Calculations on the step Mo(N(CH3)2)3(NH3)* -> Mo(N(CH3)2)3(NH2)* + H* on the Mo/N-terminated β-Mo2N(001) slab with RPBE//rev-vdW-DF2 (remark: the barrier may be too low, as DFT didn't follow the whole path) yield a barrier height from the adsorbed reactant to the transition state of 1.21 eV.
With ωB97M-V/SMD//B3LYP-D4, we obtain for Ga–As bond scission in Ga(OH)2(H2O)-AsH2, a molecular model of GaAs, via acidic hydrolysis with H3O⁺ in water (extra explicit H2O: 4, etchant: 1 mol/L, reaction type: hydrolysis) (remark: this method missed its lab check; includes the metal's uptake of water; the metal may hold too few waters) a Gibbs free energy of the product complex relative to the separated reactants at 25 °C of -6.3 kJ mol⁻¹.
Calculations on the cleavage of adsorbed Si3H8 to adsorbed SiH3SiHSiH3 plus adsorbed H on Ni/Si-terminated NiSi(111) precovered to 1.9 dmap per nm² (1.54 nm² cell, dmap: 1-dimethylamino-2-propoxide) with harmonic transition-state theory on optB88-vdW//rev-vdW-DF2 (remark: the same calculation in rev-vdW-DF2 missed its lab check on clean surfaces' barriers; the layer rearranges into a lower form than its reference; the layer has a lower arrangement that the search missed) yield a log10 of the reverse rate coefficient in s⁻¹ per surface site at 300 °C, for unit coverages of the reacting species of 4.3.
Calculations on one Kr atom in amorphous Ga2O3 (at one cell's lowest site, centred 2.22 Å from the nearest atom of the undisturbed glass, closest contact Kr to O 2.75 Å) with r²SCAN on r²SCAN+rVV10 geometries (remark: not checked against measurements; a learned potential made the glass) yield an energy of solution from the gas phase (negative if energetically favourable) of 1.90 eV.
Calculations on a shorted capacitor of wurtzite Al0.67Sc0.33N (0001) between Mo(110) electrodes (8 cation planes thick, ordered alloy with zigzag chains of the rarer cation, bcc Mo strained to fit the film, abrupt single-domain model, with Al in place of the metal of the electrode's first plane at its top interface, at the top electrode) with RPBE on r²SCAN+rVV10 geometries (remark: the same calculation in r2SCAN+rVV10 missed its lab check; an electrode reconstructed; includes any change in the interface's bonding) yield a ΔΦB for electrons (P away from electrode − P toward electrode) of -0.59 eV.
Calculations on Rh incorporated on the Mg sublattice in normal spinel MgAl2O4 with HSE yield a Rh–O nearest-neighbour bond length for charge 0 of 2.05 angstrom, an off-center distance of the Rh dopant, charge state 0 of 0.00 angstrom, a Rh–O nearest-neighbour bond length for charge -1 of 2.09 angstrom, an off-center distance of the Rh dopant, charge state -1 of 0.11 angstrom, a Rh–O nearest-neighbour bond length for charge -3 of 1.94 angstrom and an off-center distance of the Rh dopant, charge state -3 of 0.81 angstrom.
With r²SCAN+rVV10, we obtain for an antipolar o-ZrO2 (001) film (Pbca, freestanding, 6 cation layers thick) (indexed on a 10.1 × 5.3 × 5.1 Å cell, clean surfaces, 1 Ge substituting for Zr per 53 Å² cell, dopants in the surface cation layer) (remark: not checked against measurements) an average effective coordination number of Ge of 3.9, an average length of the bonds formed by germanium of 1.761 angstrom, a mean QTAIM charge of Ge of 2.43 e and a mean bond-vector change far from the dopant atoms of 0.02 angstrom.
With PBEsol ΔSCF on HSE06 geometries, we obtain for an O atom (bonded to 4 Al at 1.77 to 2.14 Å; 2.0 Å from the defect's centre; 2.6 Å into the amorphous Al2O3 from the interface at the C face (000-1) of 4H-SiC) at an O vacancy (charge 0; 2.1 Å into the amorphous Al2O3 from the interface at the C face (000-1) of 4H-SiC) in a stack of Al2O3/4H-SiC(0001) interface (remark: atoms' shifts narrowly missed their lab check; one small model of the interface) an O 1s core-electron binding energy shift (ΔCEBE), zeroed at the interior average of the amorphous Al2O3 film without the defect of 0.04 eV, an initial-state part of ΔEB(O 1s) w.r.t. the mean EB of interior sites in amorphous Al2O3 with the defect absent of 0.52 eV and a core-hole screening part of the oxygen 1s XPS peak shift from the mean position inside the defect-free amorphous Al2O3 layer of -0.48 eV.
Calculations on an ordered monolayer of the thiol C7H8S (R-SH → RS* + H*, R = benzyl, H* on a surface anion) on clean wurtzite ZnO(10-10) (Γ = 2.39 molecules nm⁻², 2/cell) with rev-vdW-DF2 (remark: not checked against measurements) yield a ΔE_rxn per molecule (vs uncoated surface + gas, negative if favourable) of -2.42 eV and a grafting energy per unit area from the vapour onto the ungrafted surface (negative = favourable) of -5.8 eV/nm².
With r²SCAN, we obtain for Hf incorporated on the Si sublattice in Ti3SiC2 in P6_3/mmc (remark: not checked against measurements) a solution energy of Hf relative to bulk Hf and bulk Si of 1.61 eV.
With r²SCAN+rVV10, we obtain for monoclinic P21/c ZrO2 co-doped with Sr (6.25%) and Nb (12.5%) on the cation sublattice (fully relaxed Zr26Nb4Sr2O64 supercell, one special quasi-random structure) a mean Z* of Nb of 6.16 e, a mean Z* of Zr of 5.36 e, a mean Z* of Sr of 2.64 e and a mean Z* of O of -2.64 e.
Calculations on a ferroelectric Pca2_1 Hf0.5Zr0.5O2(001) film sandwiched between O-terminated RuO2(100) electrodes under short-circuit conditions (8 cation planes thick, ordered alloy, rutile RuO2 strained to fit the film, abrupt single-domain model, polarization counted from cubic fluorite, with 1/2 O added for each outermost cation at its top interface, at the bottom electrode) with spin-polarized r²SCAN+rVV10 on geometries relaxed without spin (remark: the same calculation in r2SCAN+rVV10 missed its lab check; sensitive to spin; includes any change in the interface's bonding) yield a ΔΦB for electrons (P away from electrode − P toward electrode) of 1.59 eV.
With LAK on r²SCAN geometries, we obtain for an O atom (bonded to 1 Ga and 3 Zn; 3.60 Å from the defect) at an O vacancy with one H 2.8 Å away (charge -1; as H on metal; the missing O was bonded to 2 In, 1 Ga and 1 Zn; the metals nearest to the vacant site are In at 1.5 Å, In at 2.1 Å, Zn at 2.2 Å, Ga at 2.2 Å and Ga at 3.4 Å) in amorphous In-Ga-Zn-O (In:Ga:Zn = 3:1:2) (remark: such values missed their lab check; a learned potential made the glass; metals trap two of the electrons, and in HSE06 such forms are almost never as stable as charge +1) a C_Q (e²qQ/h) of ¹⁷O of -2.92 MHz.
With r²SCAN, we obtain for an O atom (bonded to 1 In and 2 Ga; 2.80 Å from the defect) at two interstitial H from a split H2 (charge 0; as one H on metal and a hydroxyl; the metals nearest to either H are Zn at 1.9 Å, In at 1.9 Å, Ga at 2.4 Å, In at 2.5 Å and Zn at 3.2 Å) in low-density amorphous structure of InGaZnO4 at 4.75 grams per cubic centimetre (remark: not checked against measurements; a learned potential made the glass; with the core hole its sign may differ) an initial-state O 1s core-level binding energy shift relative to the O average in the defect-free film of 0.59 eV and a ΔEB(O 1s, initial state) with respect to the same site in the defect-free cell of 0.42 eV.
With r²SCAN ΔSCF on HSE06 geometries, we obtain for an O atom (bonded to 2 Si at 1.62 Å with an angle of 175°; 4.9 Å from the defect's centre; 0.5 Å into the amorphous Si4O5N2 from the interface) at an O vacancy (charge 0; 4.7 Å into the amorphous Si4O5N2 from the interface) in a stack of Si4O5N2-covered Si(001) (remark: atoms' shifts narrowly missed their lab check; one small model of the interface) an O 1s core-level shift relative to the same atom in the defect-free structure of -0.08 eV.
With rev-vdW-DF2, we obtain for CH3 on CoSi(100) with mixed Co/Si termination and a Me-amd precoverage of 3.2 per nm² (1.56 nm² cell, Me-amd: N,N'-dimethylacetamidinate) (remark: this method missed its lab check on clean surfaces; the layer has a lower arrangement that the search missed; the clean surface's cell may differ in width) a change in adsorption energy relative to the clean surface (positive = weaker binding) of 0.23 eV.
Calculations on a Zn atom (with a share of the trapped electrons; neighbours O at 2.00, 2.03 and 2.03 Å; nearest metal Ga at 2.36 Å; 2.88 Å from the defect) at interstitial H (charge -1; as a hydroxyl; nearest metals Ga at 2.5 Å, Ga at 2.6 Å, Zn at 2.6 Å, Zn at 2.9 Å and Zn at 3.4 Å) in amorphous Ga-Zn oxide (Ga:Zn = 1:1) with r²SCAN (remark: not checked against measurements; a learned potential made the glass; metals trap two of the electrons; includes a lasting rearrangement of the glass; without the cell's charged background, about 0.2 eV higher per unit of positive charge; with the core hole its sign may differ) yield an initial-state Zn 1s core-level binding energy shift relative to the Zn average in the defect-free film of 0.35 eV and a ΔEB(Zn 1s, initial state) with respect to the same site in the defect-free cell of 0.24 eV.
With RPBE//rev-vdW-DF2, we obtain for the reaction Rh(MeCp)(chd)* → Rh(MeCp)* + chd* on Rh(211) precovered with 7.3 CO per nm² (1.78 nm² cell, chd: 1,3-cyclohexadiene) (remark: the saddle has no imaginary mode on a rigid slab; the layer rearranges into a higher form than its reference, and a lower one may exist; the saddle is mainly another motion than the bond's breaking; the reactant is unbound in this method, so this means little) a barrier height from the adsorbed reactant to the transition state of 2.55 eV.
Calculations on HCO adsorbed on Mo(110) already carrying 6.2 Br adatoms per square nanometre (1.12 nm² of surface per periodic cell) with r²SCAN+rVV10//rev-vdW-DF2 (remark: the same calculation in rev-vdW-DF2 missed its lab check on clean surfaces) yield an E_form (ref. CH4(g), H2O(g), H2(g)) of 0.57 eV and a change in adsorption energy relative to the clean surface (positive = weaker binding) of 0.32 eV.
Calculations on the gas-phase abstraction Ru(C2H5)Cp(CO)2 + O → Ru(C2H4)Cp(CO)2 + OH with ωB97X-D3(BJ) yield an entropy of reaction at 298 K and 1 bar of 35.3 J/(mol K) and a change in zero-point energy on reaction of -16.9 kJ mol⁻¹.
With DD-PBE0 on HSE06 geometries, we obtain for Se incorporated on the O sublattice in m-ZrO2 (charge -1, spin 1/2, on the O site with 3 Zr at a mean 2.09 Å, about C1 symmetry, nucleus: Zr with 7 O at 2.06 to 2.29 Å, 3.13 Å from the atom with the most spin) a Voronoi spin population of the atom of 0.171 electrons.
Calculations on the reactant-side complex (gas-phase protolysis, NiClI + HI → NiI2 + HCl) (spin triplet) with ωB97X-D3(BJ) yield an entropy minus the summed entropies of the isolated reactants, all at 1 bar and 298 K of -112.6 J/(mol K), a Hirshfeld charge of the first reactant fragment of -0.28 e and a net unpaired spin population on the atoms from the first reactant of 1.90.
Calculations on In incorporated on the C sublattice in W2C in P-31m (lowest-energy inequivalent site, rich limits bounded by the elemental phases or spontaneous vacancy formation, competing compounds not considered) with r²SCAN (remark: not checked against measurements) yield a heat of solution of bulk indium at the W-rich limit of 7.31 eV and a heat of solution of bulk indium at the C-rich limit of 7.39 eV.
With rev-vdW-DF2, we obtain for atomic H adsorbed on Si-terminated C54-TiSi2(111) precovered with 17.6 H per nm² (1.36 nm² of surface per periodic cell) (remark: this method missed its lab check on clean surfaces; the surface itself rearranges; the layer has a lower arrangement that the search missed; the search may have missed a lower arrangement of the layer; may include a further rebuilding of the surface) a formation energy w.r.t. H2 gas of -0.23 eV and a change in adsorption energy relative to the clean surface (positive = weaker binding) of 0.03 eV.